Crystal; Symmetry; Functional; Result
BaBi2O6; P-31m; r²SCAN+rVV10; "electron Fröhlich coupling constant α 2.03; binding energy of the large electron polaron 94.2 meV; electron large-polaron effective mass 0.680 m_e; static relative permittivity ε_s entering the polaron model 11.3; average LO phonon energy 46 meV"
CsTeF5; Pnma; r²SCAN+rVV10; "electron Fröhlich coupling constant α 6.15; Fröhlich coupling constant for holes 17.04; average LO phonon energy 30 meV; static relative permittivity ε_s entering the polaron model 5.7"
LiNbO3-type ZnSnO3; R3c; r2SCAN meta-GGA; "electron Fröhlich coupling constant α 1.18; binding energy of the large electron polaron 75.1 meV; electron large-polaron effective mass 0.278 m_e; Fröhlich coupling constant for holes 4.71; large hole polaron binding energy 315.1 meV; effective mass of the large hole polaron 13.091 m_e"
ordered Mg0.5Cd0.5Te0.5Se0.5; R3m; r²SCAN+rVV10; "electron Fröhlich coupling constant α 0.50; binding energy of the large electron polaron 14.4 meV; electron large-polaron effective mass 0.174 m_e; Fröhlich coupling constant for holes 1.01; large hole polaron binding energy 29.9 meV; effective mass of the large hole polaron 0.807 m_e"